Q: What does DFT (r2SCAN) give for SSe$_7$Sn$_3$W (Pm)?
A: The DOS within ~0.4 eV of E$_F$ is 0.259 states/eV per atom.

Q: What does DFT-PBEsol give for LuPdP (Amm2)?
A: The DOS within ~0.4 eV of E$_F$ is 0.373 states/eV per atom and the Γ-point frequency of the computational cell's topmost phonon branch is 366.9 cm^-1.

Task: estimate the r2SCAN+SOC result for BiO$_{12}$Y$_6$ (R$\bar{3}$).
Answer: DOS within ~0.4 eV of E$_F$ 0.585 states/eV per atom

Q: What does SG4 give for C$_3$Ge$_2$Si$_2$Sn$_3$ (Cm)?
A: The DOS within ~0.4 eV of E$_F$ is 0.189 states/eV per atom.

Task: estimate the vdW-DF-cx result for 1T-MnSe2 (P-3m1).
Answer: DOS within ~0.4 eV of E$_F$ 0.607 states/eV per atom, spin polarization P close to the Fermi level -21.41 % and largest local spin magnetic moment μ$_{spin}$ 2.983 μB
In experiments on MnSe2 (pyrite, Pa-3), the ordered moment is 5 μB (for Mn).

Q: What does DFT (LDA) give for Ca3MgCuAg (I4/mmm)?
A: The DOS within ~0.4 eV of E$_F$ is 0.739 states/eV per atom.

Task: estimate the optB88-vdW result for Al$_7$As$_4$GaN$_4$ (R3m).
Answer: DOS within ~0.4 eV of E$_F$ 0.098 states/eV per atom

Q: What does r2SCAN-L give for SrSb2 (P21/m)?
A: The DOS within ~0.4 eV of E$_F$ is 0.189 states/eV per atom.

Q: What does r2SCAN+SOC give for Hf3TiTa4Ge4 (I4mm)?
A: The DOS within ~0.4 eV of E$_F$ is 0.420 states/eV per atom and the mixing enthalpy with respect to P4/nmm HfTaGe and P4/nmm TiTaGe is 8.302 meV per atom.

Q: What does DFT-PBEsol give for Hf2AlC (C2/m)?
A: The DOS within ~0.4 eV of E$_F$ is 0.329 states/eV per atom and the Γ-point frequency of the computational cell's topmost phonon branch is 637.6 cm^-1.

Task: estimate the DFT (LDA) result for V3Cr2 (Fmmm).
Answer: DOS within ~0.4 eV of E$_F$ 1.188 states/eV per atom

Task: estimate the HSEsol result for AgMg$_2$Zn$_3$ (R$\bar{3}$m).
Answer: DOS within ~0.4 eV of E$_F$ 0.211 states/eV per atom

Task: estimate the revTPSS result for Al$_2$Ti (P6$_3$/mmc) (fixed ScAl$_2$ cell) (remark: doubtful: the average over energy may be far from the value at the Fermi level itself, and can even change the other way).
Answer: DOS within ~0.4 eV of E$_F$ 0.567 states/eV per atom

Q: What does BEEF-vdW give for AgCa$_{10}$Cu (I4/mmm)?
A: The DOS within ~0.4 eV of E$_F$ is 1.077 states/eV per atom.

Task: estimate the MS1 result for B$_4$Fe$_2$Ni$_4$PdPt (Amm2).
Answer: DOS within ~0.4 eV of E$_F$ 0.626 states/eV per atom, spin polarization P close to the Fermi level -21.04 % and largest local spin magnetic moment μ$_{spin}$ 2.528 μB

Q: What does DFT (r2SCAN) give for Al$_4$Mn (Im$\bar{3}$m) (fixed MnGa$_4$ cell)?
A: The DOS within ~0.4 eV of E$_F$ is 0.308 states/eV per atom, the Γ-point frequency of the computational cell's topmost phonon branch is 447.4 cm^-1 and the largest local spin magnetic moment μ$_{spin}$ is 1.771 μB.

Q: What does DFT (r2SCAN) give for Ge$_3$La$_4$Ru$_4$Si (I4mm)?
A: The DOS within ~0.4 eV of E$_F$ is 0.667 states/eV per atom, the Γ-point frequency of the computational cell's topmost phonon branch is 340.5 cm^-1 and the mixing enthalpy with respect to P4/nmm LaRuGe and P4/nmm LaRuSi is 0.157 meV per atom.

Q: What does DFT (LDA) give for Sr2Ca2Ru4SiGe3 (I4mm)?
A: The DOS within ~0.4 eV of E$_F$ is 0.452 states/eV per atom.

Task: estimate the WC result for InMg$_2$Y$_3$ (P$\bar{3}$m1).
Answer: DOS within ~0.4 eV of E$_F$ 0.869 states/eV per atom

Q: What does N12 give for Co2NiCu3Sn6 (R-3)?
A: The DOS within ~0.4 eV of E$_F$ is 0.553 states/eV per atom.

Task: estimate the hybrid DFT (HSE06) result for GePbSn$_8$ (P4/m) (remark: doubtful).
Answer: DOS within ~0.4 eV of E$_F$ 0.387 states/eV per atom

Task: estimate the r2SCAN+SOC result for CuLaMg$_2$P$_3$ (P6$_3$/mmc).
Answer: DOS within ~0.4 eV of E$_F$ 0.366 states/eV per atom

Task: estimate the HSEsol result for MnSnNi10 (C2/m).
Answer: DOS within ~0.4 eV of E$_F$ 0.284 states/eV per atom, spin polarization P close to the Fermi level -19.09 % and largest local spin magnetic moment μ$_{spin}$ 4.011 μB

Q: What does DFT-PBEsol give for CuO$_4$Sc$_2$ (P4/ncc) (remark: not the ground state)?
A: The DOS within ~0.4 eV of E$_F$ is 0.138 states/eV per atom, the spin polarization P close to the Fermi level is 13.69 %, the Voigt–Reuss–Hill shear modulus is 72.98 GPa, the VRH-averaged elastic modulus E is 190.4 GPa, the C11 is 235.1 GPa and the C12 is 142.7 GPa.